First-principles data

HSE06 on r²SCAN geometries gives an O atom (bonded to 3 Ga; to 4 Ga without the defect; 3.39 Å from the defect) at interstitial H (charge +1; as a hydroxyl; nearest metals Ga at 2.4 Å, Ga at 2.4 Å, Ga at 2.7 Å, Ga at 2.7 Å and Ga at 2.7 Å) in amorphous Ga2O3 (remark: such values missed their lab check; a learned potential made the glass) a NQCC C_Q for ¹⁷O of -5.09 MHz.

r2SCAN predicts that an O atom (bonded to 2 In, 1 Ga and 1 Zn; 2.93 Å from the defect) at an O vacancy (charge +2; the missing O was bonded to 2 In, 1 Ga and 1 Zn; nearest metals In at 2.1 Å, Zn at 2.4 Å, Ga at 2.4 Å, In at 2.7 Å and In at 3.5 Å) in amorphous InGaZnO_x (In/Ga/Zn molar ratio 2/1/1) (remark: such values missed their lab check; a learned potential made the glass; the structure isn't a minimum in HSE06) has a NQCC C_Q for ¹⁷O of -1.15 MHz and an electric field gradient asymmetry parameter of 0.51.

LAK on r²SCAN geometries gives an O atom (bonded to 1 In and 2 Ga; 3.45 Å from the defect) at an O vacancy holding one H (charge +1; as H on metal; the missing O was bonded to 2 Ga and 1 Zn; nearest metals Ga at 1.8 Å, Ga at 2.1 Å, Zn at 2.7 Å, In at 3.6 Å and In at 3.9 Å) in low-density non-crystalline InGaZnO<sub>4</sub> (mass density 5.24 g/cm³) (remark: such values missed their lab check; a learned potential made the glass) a NQCC C_Q for ¹⁷O of 2.69 MHz.

HSE06 on r²SCAN geometries gives an O atom (neighbours Zn at 1.99 Å (which has 4 O), In at 2.12 Å (6 O), In at 2.16 Å (5 O), In at 2.34 Å (5 O); 2.47 Å from the defect) at interstitial H (charge -1; as H on metal; nearest metals In at 1.9 Å, In at 2.1 Å, In at 2.9 Å, In at 3.2 Å and In at 3.7 Å) in amorphous InGaZnO_x (In/Ga/Zn molar ratio 3/1/1) (remark: such values missed their lab check; a learned potential made the glass; usually not the lowest form at this charge; includes a lasting rearrangement of the glass) a NQCC C_Q for ¹⁷O of 4.71 MHz and an electric field gradient asymmetry parameter of 0.06.

r2SCAN gives an O atom (bonded to 2 Ga and 2 Zn; 3.81 Å from the defect) at an O vacancy holding one H (charge +1; as H on metal; the missing O was bonded to 2 Ga and 2 Zn; nearest metals Ga at 1.8 Å, Zn at 2.1 Å, Ga at 2.4 Å, Zn at 2.6 Å and Ga at 3.4 Å) in amorphous gallium-zinc oxide (2:1 Ga:Zn) (remark: such values missed their lab check; a learned potential made the glass) a NQCC C_Q for ¹⁷O of 2.43 MHz and an electric field gradient asymmetry parameter of 0.83.

HSE06 on r²SCAN geometries gives an O atom (bonded to 2 In and 1 Ga; to 3 In and 1 Ga without the defect; 2.86 Å from the defect) at interstitial H (charge -1; as H on metal; nearest metals In at 1.8 Å, In at 1.9 Å, Ga at 2.8 Å, Ga at 3.2 Å and In at 3.5 Å) in amorphous indium-gallium oxide (3:1 In:Ga) (remark: such values missed their lab check; a learned potential made the glass; usually not the lowest form at this charge) a NQCC C_Q for ¹⁷O of 4.16 MHz.

r2SCAN gives an O atom (neighbours Ga at 1.87 Å (which has 3 O), Zn at 1.98 Å (4 O), In at 2.28 Å (5 O), In at 2.57 Å (6 O); 2.77 Å from the defect) at an O vacancy holding two H (charge 0; as two H on metals; the missing O was bonded to 2 Ga and 1 Zn; nearest metals Zn at 1.9 Å, Ga at 1.9 Å, Ga at 2.1 Å, Ga at 3.0 Å and Ga at 3.1 Å) in amorphous InGaZnO_x (In/Ga/Zn molar ratio 1/1/4) (remark: such values missed their lab check; a learned potential made the glass; includes a lasting rearrangement of the glass) a NQCC C_Q for ¹⁷O of 2.11 MHz and an electric field gradient asymmetry parameter of 0.81.

LAK on r²SCAN geometries predicts that an O atom (bonded to 1 Ga and 3 Zn at 1.90 to 2.09 Å) in amorphous InGaZnO_x (In/Ga/Zn molar ratio 1/3/6) (pristine, quenched model 3) (remark: such values missed their lab check; a learned potential made the glass) has a NQCC C_Q for ¹⁷O of 3.01 MHz.

r2SCAN predicts that an O atom (bonded to 4 In; 2.63 Å from the defect) at an O vacancy (charge 0; the missing O was bonded to 3 In and 1 Zn; nearest metals In at 1.7 Å, In at 2.1 Å, Zn at 2.4 Å, In at 2.7 Å and Zn at 3.1 Å) in amorphous InGaZnO_x (In/Ga/Zn molar ratio 4/2/3) (remark: such values missed their lab check; a learned potential made the glass; it may ionize in a larger cell) has a NQCC C_Q for ¹⁷O of -4.04 MHz and an electric field gradient asymmetry parameter of 0.37.

LAK on r²SCAN geometries gives an O atom (bonded to 4 In; 3.31 Å from the defect) at an O vacancy (charge 0; the missing O was bonded to 3 In and 1 Zn; nearest metals Zn at 1.5 Å, In at 2.0 Å, In at 2.4 Å, In at 2.7 Å and In at 3.4 Å) in amorphous InGaZnO_x (In/Ga/Zn molar ratio 3/1/2) (remark: such values missed their lab check; a learned potential made the glass; includes a lasting rearrangement of the glass) a NQCC C_Q for ¹⁷O of 2.83 MHz.

r2SCAN predicts that an O atom (bonded to 3 In and 1 Zn at 2.01 to 2.27 Å) in amorphous InGaZnO_x (In/Ga/Zn molar ratio 1/1/2) (pristine, quenched model 3) (remark: such values missed their lab check; a learned potential made the glass) has a NQCC C_Q for ¹⁷O of -1.69 MHz and an electric field gradient asymmetry parameter of 0.82.

r²SCAN with semicore states gives an O atom (bonded to 3 In and 1 Zn at 1.93 to 2.50 Å) in amorphous indium-zinc oxide (1:1 In:Zn) (pristine, quenched model 2) (remark: such values missed their lab check; a learned potential made the glass) a NQCC C_Q for ¹⁷O of 2.75 MHz.

HSE06 on r²SCAN geometries predicts that an O atom (bonded to 1 In, 1 Ga and 2 Zn; 3.93 Å from the defect) at interstitial H (charge -1; as a hydroxyl; nearest metals Zn at 2.4 Å, In at 2.5 Å, Zn at 2.7 Å, Zn at 2.7 Å and In at 2.9 Å) in amorphous InGaZnO_x (In/Ga/Zn molar ratio 2/1/2) (remark: such values missed their lab check; a learned potential made the glass; metals trap two of the electrons, and in HSE06 such forms are almost never as stable as charge +1; includes a lasting rearrangement of the glass) has a NQCC C_Q for ¹⁷O of 1.29 MHz.

r2SCAN predicts that an O atom (bonded to 1 In and 2 Ga at 1.90 to 2.06 Å) in amorphous indium-gallium oxide (1:2 In:Ga) (pristine, quenched model 1) (remark: such values missed their lab check; a learned potential made the glass) has a NQCC C_Q for ¹⁷O of 5.35 MHz and an electric field gradient asymmetry parameter of 0.30.

r²SCAN with semicore states gives an O atom (bonded to 3 In at 2.06 to 2.19 Å) in amorphous InGaZnO_x (In/Ga/Zn molar ratio 10/1/1) (pristine, quenched model 1) (remark: such values missed their lab check; a learned potential made the glass) a NQCC C_Q for ¹⁷O of 2.00 MHz.

r2SCAN gives an O atom (neighbours Ga at 1.75 Å (which has 3 O), Ga at 1.86 Å (4 O); 2.83 Å from the defect) at an O vacancy holding one H (charge +1; as H on metal; the missing O was bonded to 2 Ga and 1 Zn; nearest metals Ga at 1.9 Å, Zn at 1.9 Å, Ga at 2.4 Å, Ga at 3.7 Å and Zn at 3.9 Å) in amorphous In-Ga-Zn oxide (In:Ga:Zn = 1:3:2) (remark: such values missed their lab check; a learned potential made the glass) a NQCC C_Q for ¹⁷O of -5.81 MHz and an electric field gradient asymmetry parameter of 0.82.

HSE06 on r²SCAN geometries predicts that an O atom (of a hydroxyl; neighbours Ga at 1.91 Å (which has 4 O), Ga at 1.95 Å (5 O); H at 1.016 Å; 1.02 Å from the defect) at interstitial H (charge +1; as a hydroxyl; nearest metals Ga at 2.3 Å, Ga at 2.5 Å, In at 2.7 Å, In at 3.1 Å and In at 3.3 Å) in amorphous indium-gallium oxide (2:1 In:Ga) (remark: such values missed their lab check; a learned potential made the glass; includes a lasting rearrangement of the glass) has a NQCC C_Q for ¹⁷O of 5.26 MHz and an electric field gradient asymmetry parameter of 0.38.

r2SCAN gives an O atom (bonded to 1 In, 1 Ga and 1 Zn; 3.94 Å from the defect) at interstitial H (charge -1; as a hydroxyl; nearest metals Zn at 2.3 Å, Zn at 2.4 Å, Ga at 2.5 Å, In at 2.7 Å and In at 3.0 Å) in amorphous InGaZnO_x (In/Ga/Zn molar ratio 1/2/1) (remark: such values missed their lab check; a learned potential made the glass; metals trap two of the electrons, and in HSE06 such forms are almost never as stable as charge +1) a NQCC C_Q for ¹⁷O of 4.18 MHz and an electric field gradient asymmetry parameter of 0.54.

r2SCAN predicts that an O atom (bonded to 2 In and 1 Zn at 1.94 to 2.03 Å) in amorphous InGaZnO_x (In/Ga/Zn molar ratio 5/1/6) (pristine, quenched model 4) (remark: such values missed their lab check; a learned potential made the glass) has a NQCC C_Q for ¹⁷O of 5.15 MHz and an electric field gradient asymmetry parameter of 0.48.

HSE06 on r²SCAN geometries predicts that an O atom (neighbours Zn at 2.03 Å (which has 3 O), Zn at 2.03 Å (5 O), Zn at 2.05 Å (4 O), Zn at 2.10 Å (4 O), Zn at 2.23 Å (5 O); 2.54 Å from the defect) at interstitial H (charge -1; as H on metal; nearest metals Zn at 1.6 Å, Zn at 1.7 Å, Zn at 2.4 Å, Zn at 2.6 Å and Zn at 3.1 Å) in amorphous indium-zinc oxide (1:5 In:Zn) (remark: such values missed their lab check; a learned potential made the glass; usually not the lowest form at this charge) has a NQCC C_Q for ¹⁷O of 2.55 MHz and an electric field gradient asymmetry parameter of 0.70.

LAK on r²SCAN geometries predicts that an O atom (bonded to 3 In and 1 Ga; to 2 In and 1 Ga without the defect; 2.64 Å from the defect) at an O vacancy (charge 0; the missing O was bonded to 1 In, 1 Ga and 2 Zn; nearest metals Zn at 1.7 Å, In at 1.7 Å, Ga at 2.0 Å, Zn at 2.4 Å and Zn at 3.5 Å) in amorphous InGaZnO_x (In/Ga/Zn molar ratio 2/1/3) (remark: such values missed their lab check; a learned potential made the glass; it may ionize in a larger cell; includes a lasting rearrangement of the glass) has a NQCC C_Q for ¹⁷O of 2.93 MHz.

HSE06 on r²SCAN geometries predicts that an O atom (bonded to 1 In, 1 Ga and 1 Zn; 2.66 Å from the defect) at an O vacancy (charge +2; the missing O was bonded to 3 Ga; nearest metals Ga at 2.0 Å, Ga at 2.1 Å, Ga at 2.2 Å, Ga at 2.9 Å and Ga at 3.5 Å) in amorphous InGaZnO_x (In/Ga/Zn molar ratio 1/4/1) (remark: such values missed their lab check; a learned potential made the glass; includes a lasting rearrangement of the glass) has a NQCC C_Q for ¹⁷O of -5.42 MHz.